β-gallium oxide (C2/m, monoclinic), substitutional vanadium on the gallium site, charge +1, spin 1/2, on the Ga site with 6 O at a mean 2.00 Å, about Cs symmetry, nucleus: Ga with 6 O at 1.93 to 2.08 Å, 3.07 Å from the atom with the most spin, mean of 2 alike; DD-PBE0 on HSE06 geometries (remark: the isotropic part lacks core polarization); gallium-69 contact hyperfine constant 75.5 MHz; axial hyperfine coupling constant b of ⁶⁹Ga (with A∥ = a + 2b) 2.20 MHz
wurtzite GaN (P63mc), Fe on Ga's site next to Sc on Ga's site, charge 0, spin 5/2, about C1 symmetry, nucleus: Ga with 4 N at 1.93 to 1.96 Å, 3.21 Å from the atom with the most spin; r2SCAN on HSE06 geometries (remark: the isotropic part lacks core polarization; in a test radical the isotropic part was over 25% off the all-electron value); gallium-69 contact hyperfine constant 8.43 MHz; axial hyperfine coupling constant b of ⁶⁹Ga (with A∥ = a + 2b) 1.17 MHz